DFT results

With r²SCAN, we obtain for LiPuAs2 [Pm] a normalized first moment of the occupied As 4p projected density of states about E_F of -2.47 eV.
With r2SCAN+rVV10, we obtain for UFr₂Te₄ [I4/mmm] a normalized first moment of the occupied Te 5p projected density of states about E_F of -1.70 eV.
Calculations on TiBaSeS₂ [C222₁] with r²SCAN yield a normalized first moment of the occupied S 3p projected density of states about E_F of -2.71 eV.
With r²SCAN, we obtain for Ni₂GeSe₃ [Imm2] a normalized first moment of the occupied Se 4p projected density of states about E_F of -4.49 eV.
Calculations on Ni₂U₃P₄ [C2/m] with r²SCAN yield a normalized first moment of the occupied P 3p projected density of states about E_F of -3.51 eV.
Calculations on BiYTe [P4/nmm] with r2SCAN+rVV10 yield a normalized first moment of the occupied Te 5s projected density of states about E_F of -10.89 eV, a 5p orbital population per Te atom (occupied states) of 4.6 and a normalized first moment of the occupied Te 5p projected density of states about E_F of -2.52 eV.
With r²SCAN, we obtain for La2Fe2Si2C [C2/m] a normalized first moment of the occupied Si 3p projected density of states about E_F of -2.67 eV, a 2p orbital population per C atom (occupied states) of 3.2 and a normalized first moment of the occupied C 2p projected density of states about E_F of -3.40 eV.
Calculations on Sn2TeS [R-3m] with r2SCAN+rVV10 yield a normalized first moment of the occupied Te 5p projected density of states about E_F of -3.41 eV, a 3p orbital population per S atom (occupied states) of 4.6 and a normalized first moment of the occupied S 3p projected density of states about E_F of -3.98 eV.
With r2SCAN+rVV10, we obtain for Bi₅InNb₃ [P6/mmm] a normalized first moment of the occupied Bi 6s projected density of states about E_F of -11.17 eV, a 6p orbital population per Bi atom (occupied states) of 3.2 and a normalized first moment of the occupied Bi 6p projected density of states about E_F of -2.94 eV.
Calculations on In8SnBi2 [Immm] with r²SCAN yield a normalized first moment of the occupied Sn 5p projected density of states about E_F of -3.27 eV, a 6s orbital population per Bi atom (occupied states) of 1.7, a normalized first moment of the occupied Bi 6s projected density of states about E_F of -10.71 eV, a 6p orbital population per Bi atom (occupied states) of 3.1 and a normalized first moment of the occupied Bi 6p projected density of states about E_F of -2.69 eV.
Calculations on BiLa₆Sb₅ [C2/m] with r2SCAN+rVV10 yield a normalized first moment of the occupied Bi 6p projected density of states about E_F of -1.52 eV, a 5s orbital population per Sb atom (occupied states) of 1.5, a normalized first moment of the occupied Sb 5s projected density of states about E_F of -8.47 eV, a 5p orbital population per Sb atom (occupied states) of 3.8 and a normalized first moment of the occupied Sb 5p projected density of states about E_F of -1.66 eV.
With r²SCAN, we obtain for Ba5Al5Bi [P-6m2] a normalized first moment of the occupied Bi 6p projected density of states about E_F of -2.11 eV.
With r²SCAN, we obtain for NiGdP [P6₃/mmc] a normalized first moment of the occupied P 3p projected density of states about E_F of -3.81 eV.
With r2SCAN+rVV10, we obtain for Y₈P₃Te₃Se [R3̄m] a normalized first moment of the occupied Te 5p projected density of states about E_F of -4.08 eV, a 4p orbital population per Se atom (occupied states) of 4.6 and a normalized first moment of the occupied Se 4p projected density of states about E_F of -4.87 eV.
Calculations on Y8P4Se3S [R-3m] with r²SCAN yield a normalized first moment of the occupied S 3p projected density of states about E_F of -4.92 eV.
With r2SCAN+rVV10, we obtain for MnGeSe₃ [P2₁/m] a normalized first moment of the occupied Se 4p projected density of states about E_F of -3.27 eV.
Calculations on AuSn3Se2 [I4/mmm] with r2SCAN+rVV10 yield a normalized first moment of the occupied Se 4p projected density of states about E_F of -3.77 eV.
Calculations on U2CuSb4 [P-4m2] with r²SCAN yield a normalized first moment of the occupied Sb 5s projected density of states about E_F of -9.42 eV, a 5p orbital population per Sb atom (occupied states) of 3.4 and a normalized first moment of the occupied Sb 5p projected density of states about E_F of -2.83 eV.
With r2SCAN+rVV10, we obtain for Bi₂La₄SbAs [P2/m] a normalized first moment of the occupied As 4s projected density of states about E_F of -9.85 eV, a 4p orbital population per As atom (occupied states) of 3.9 and a normalized first moment of the occupied As 4p projected density of states about E_F of -1.91 eV.
With r²SCAN, we obtain for Ni₂YCaAs₂ [P3̄m1] a normalized first moment of the occupied As 4p projected density of states about E_F of -3.47 eV.
With r²SCAN, we obtain for ZrMnZnS₄ [Imma] a normalized first moment of the occupied S 3p projected density of states about E_F of -3.37 eV.
With r2SCAN+rVV10, we obtain for AlNiTe [R3m] a normalized first moment of the occupied Te 5p projected density of states about E_F of -3.81 eV.
Calculations on MnCrLaC₂ [I4̄m2] with r²SCAN yield a normalized first moment of the occupied Mn 3d projected density of states about E_F of -2.84 eV, a 2p orbital population per C atom (occupied states) of 3.3 and a normalized first moment of the occupied C 2p projected density of states about E_F of -3.58 eV.
Calculations on Hg3GaI [P1] with r2SCAN+rVV10 yield a normalized first moment of the occupied I 5p projected density of states about E_F of -2.91 eV.
Calculations on Np₂CsSe₆ [C2/m] with r2SCAN+rVV10 yield a normalized first moment of the occupied Se 4p projected density of states about E_F of -2.89 eV.
With r2SCAN+rVV10, we obtain for In3Sn2GeTe6 [C2/m] a normalized first moment of the occupied Te 5p projected density of states about E_F of -3.13 eV.
Calculations on MnTl₃Sb₂Se₆ [C2/m] with r2SCAN+rVV10 yield a normalized first moment of the occupied Sb 5s projected density of states about E_F of -8.40 eV, a 5p orbital population per Sb atom (occupied states) of 2.4, a 4p orbital population per Se atom (occupied states) of 4.6 and a normalized first moment of the occupied Se 4p projected density of states about E_F of -2.76 eV.
Calculations on Sn₅AuAs₄ [I4/mmm] with r²SCAN yield a normalized first moment of the occupied As 4s projected density of states about E_F of -10.80 eV, a 4p orbital population per As atom (occupied states) of 3.6 and a normalized first moment of the occupied As 4p projected density of states about E_F of -3.24 eV.
Calculations on PbTi₂C MAX phase with r²SCAN yield a normalized first moment of the occupied C 2p projected density of states about E_F of -3.80 eV.
With r²SCAN, we obtain for AgYAs₂ [Pnma] a normalized first moment of the occupied As 4p projected density of states about E_F of -2.94 eV.
With r2SCAN+rVV10, we obtain for BiY₈As₃Te₄ [R3̄m] a normalized first moment of the occupied As 4s projected density of states about E_F of -11.42 eV, a 4p orbital population per As atom (occupied states) of 4.0, a normalized first moment of the occupied As 4p projected density of states about E_F of -3.37 eV, a 5s orbital population per Te atom (occupied states) of 1.6, a normalized first moment of the occupied Te 5s projected density of states about E_F of -12.52 eV and a 5p orbital population per Te atom (occupied states) of 4.6.
With r²SCAN, we obtain for Pu₂PdLi₃Se₆ [C2/m] a normalized first moment of the occupied Se 4p projected density of states about E_F of -2.73 eV.